S on a lattice site next to S on a lattice site (S_C–S_C) in cubic diamond (C) (charge -1, spin 1/2, about Cs symmetry, nucleus: C with 4 C at 1.54 to 1.56 Å, 3.97 Å from the atom with the most spin) was studied in r2SCAN on HSE06 geometries, where its net spin within the atom's Voronoi cell equals 0.017 electrons. Within HSE, Ca on the Y site (Ca_Y) in bixbyite Y2O3 (charge 0, spin 1/2, on the Y site with 6 O at a mean 2.28 Å, about C1 symmetry, nucleus: Y with 6 O at 2.22 to 2.31 Å, 2.3 Å from the atom with the most spin) (remark: a lower, rearranged state exists) is found to have a net spin within the atom's Voronoi cell of -0.011 electrons, a spin-up minus spin-down s occupation in the atom's PAW sphere of -0.002 electrons, a PAW-sphere p spin population of the atom of -0.006 electrons, a d-projected spin magnetization within the atom's PAW sphere of -0.013 electrons and an atomic f spin population ρ_f (PAW sphere) of 0.001 electrons. Within r2SCAN on HSE06 geometries, Be on a lattice site (Be_Si) in c-Si (charge -1, spin 1/2, about Cs symmetry, nucleus: Si with 4 Si at 2.36 to 2.37 Å, 2.36 Å from the atom with the most spin, mean of 2 alike) (remark: probably depends on the cell's size) is found to have a net spin within the atom's Voronoi cell of 0.017 electrons. Within DD-PBE0 on HSE06 geometries, Ca on the Sn site (Ca_Sn) in rutile SnO2 (charge +1, spin 3/2, about Cs symmetry, nucleus: Sn with 6 O at 1.97 to 2.14 Å, 2.14 Å from the atom with the most spin) (remark: the ground state is unsure) is found to have a net spin within the atom's Voronoi cell of -0.006 electrons.